Simulation summary

HSEsol gives CoNiPtSi₃ in Pm a calculated band-gap energy of 0.00 eV.

PBEsol gives ordered PdSe₀.₅S₁.₅(100) in P2₁ (thickness t = 17.3 Å) a surface formation energy of 0.59 J m⁻².

rev-vdW-DF2 gives a nanosheet of ordered W₀.₅Mo₀.₅STe in Pm (1 ML) an absorptance of the freestanding film at 589 nm of 12.24 % and an absorptance of the freestanding film at 193 nm of 10.74 %.

PET-OMat-S (machine-learned potential) predicts that MgScS₂(112̄0) in R3̄m (thickness t = 5.4 Å) has a surface formation energy of 0.98 J m⁻².